Computed values

We ran PBE on the CuAl3 (10-10) surface (P-3m1) (film 4.8 angstroms in thickness) and found that its work function is 4.2 eV.
When a Cu_Rh center in Ru3RhAl4 (Im-3m) (1 out of 4) is calculated with LDA, the substitution energy is 1.3 eV.
When W2TiVS5Te3 (Cm) is calculated with PET-OMat-S (machine-learned potential) (remark: doubtful: it includes the strain energy of another functional's geometry), the energy of mixing from W2V2S5Te3 and W2Ti2S5Te3 in the Cm structure is 7.080 meV/atom.
We ran PBE+D3(BJ) on CdSnSbBi (R3m) and found that its density of states within about 0.2 eV of the Fermi level is 0.172 states/eV per atom and its mean Fermi velocity is 4.825 10⁵ m/s.
We ran PBE on a (11-20) film of CdSnSb2 (around 7 Å in thickness, indices relative to the ordered structure's axes, outermost Sb exchanged for P) and found that its calculated band gap is 0.0 eV.
We ran PBE+D3(BJ) on WSeS (Cm) and found that its static dielectric constant is 13.
When the WGeSi (110) surface (I4mm) (film 11.5 angstroms in thickness) is calculated with PBE, the density of states within about 0.2 eV of the Fermi level is 0.613 states/eV per atom.
When a sheet of ZrSeTe (P3m1) (4-layer-thick film) is calculated with LDA, the density of states within about 0.2 eV of the Fermi level is 0.236 states/eV per atom.
When a Va_Se (q = 0) center (next to 3 W) in WVSe4 (P-6m2) (supercell size: 24 atoms, reference: pure elements) is calculated with SevenNet-l3i5 (machine-learned potential) (remark: doubtful: it includes the strain energy of another functional's geometry), the formation energy is 2.3 eV.
We ran r²SCAN+rVV10 on a sheet of Fe2PCl (P4mm) (1 ML) (remark: doubtful) and found that its density of states within about 0.2 eV of the Fermi level is 0.593 states/eV per atom.
When a sheet of Si3H (outermost H replaced by F) is calculated with r2SCAN, the electron affinity is 5.7 eV.
We ran PBE on a Va_Hf (q = 0) center (site 2 of 2) in Hf3SnO8 (Immm) (24-atom supercell) and found that its largest spin moment on one atom is 0.807 μB.